Calculated properties

| formula | symmetry | theory | largest atomic spin magnetic moment [μB] |
|---|---|---|---|
| Ta2V3Si3C | P6_3/mcm | GGA-PBE | 0.000 |